Calculated properties

Ag2CuZn in P4mm, on the lattice of Ir2CuZn | OFR2 | calculated energy band gap: 0.00 eV